Computed values

[rev-vdW-DF2 on r2SCAN+rVV10 geometries] amorphous MgAl2O4, one H2 molecule, at one cell's bottleneck, in a ring of 2 Al, 2 Mg and 4 O atoms, centred 1.18 Å from the nearest atom of the undisturbed glass, closest contact H to Mg 1.86 Å (remark: not checked against measurements; a learned potential made the glass; bonds of the glass change): permeation barrier (highest point on the lowest-barrier path through the glass, relative to the free gas) = 1.54 eV, migration barrier from the lowest-energy site to the highest saddle point on the most favorable path through the glass = 1.35 eV
[PBE0-D3(BJ) on r2SCAN+rVV10 geometries] MgSiO₃ glass, one He atom, at one cell's bottleneck, in a ring of 2 Mg, 3 Si and 5 O atoms, centred 1.75 Å from the nearest atom of the undisturbed glass, closest contact He to O 2.10 Å (remark: not checked against measurements; a learned potential made the glass): permeation barrier (highest point on the lowest-barrier path through the glass, relative to the free gas) = 1.06 eV, migration barrier from the lowest-energy site to the highest saddle point on the most favorable path through the glass = 0.97 eV
[r2SCAN on r2SCAN+rVV10 geometries] CaMgSi₂O₆ glass, one H2 molecule, at one cell's bottleneck, in a ring of 4 Ca, 1 Mg, 1 Si and 6 O atoms, centred 1.93 Å from the nearest atom of the undisturbed glass, closest contact H to O 2.01 Å (remark: not checked against measurements; a learned potential made the glass): permeation barrier (highest point on the lowest-barrier path through the glass, relative to the free gas) = 0.90 eV, migration barrier from the lowest-energy site to the highest saddle point on the most favorable path through the glass = 0.83 eV
[r2SCAN on r2SCAN+rVV10 geometries] HfAl₂O₅ glass, one Ne atom, at one cell's bottleneck, in a ring of 2 Al, 2 Hf and 4 O atoms, centred 1.65 Å from the nearest atom of the undisturbed glass, closest contact Ne to Al 2.11 Å (remark: not checked against measurements; a learned potential made the glass; bonds of the glass change): permeation barrier (highest point on the lowest-barrier path through the glass, relative to the free gas) = 2.99 eV, migration barrier from the lowest-energy site to the highest saddle point on the most favorable path through the glass = 2.36 eV